Calculated properties

HSE06-D3(BJ)//r2SCAN+rVV10 with a ωB97M-V cluster correction gives the etch step (*Ge)2(*GeH)GeF + HCl(g) → (*Ge)2GeClF + *GeH2 (HCl breaking the Ge-Ge dimer bond) on (2×1) Ge(100) with one hydrogen atom chemisorbed on each atom of the surface dimers (simulation cell of 1.28 nm²) (remark: r2SCAN+rVV10 missed its lab check on barriers) an energy barrier from the adsorbed reactants to the transition state of 1.69 eV, a barrier height relative to the separated reactants of 1.35 eV and a backward activation energy Ea,b of 2.16 eV. HSE06-D3(BJ)//r2SCAN+rVV10 predicts that the reaction O-TaCl4* + BEt3 → O-TaEtCl3* + BEt2Cl (ligand swap with a co-reactant; following O-H* + TaCl5 → O-TaCl4* + HCl; the grafted Ta is bonded to one O and one OH of the surface) on α-cristobalite SiO2(101) with single silanols (one OH per surface Si) at 4.9 per nm² (A = 1.63 nm² per surface cell) (remark: not checked against measurements; a higher saddle may lie on the way) has an activation barrier from the adsorbed state of 1.13 eV, a transition state energy with respect to the isolated reactants of 0.51 eV, a ΔE‡_rev (adsorbed products) of 0.59 eV and an overall energy barrier including desorption (largest rise from any state to a later one) of 1.13 eV.